Calculated properties

compound, symmetry, system, functional, remark, result
BaRu2C2, "I4/mmm, #139", constrained to the BaFe2C2 lattice, PET-OMat-S (machine-learned potential), without LO-TO splitting, ω_max(Γ) 596 cm⁻¹
Ca6S5Se, "C2/m, #12", uniaxial strain ∥ [100]: -3%, HISS, -, computed minimum vertical band gap 4.328 eV